{"formula": "In4N2PAs", "sg": "Pmm2", "xc": "LDA", "volume [Å³/atom]": 20}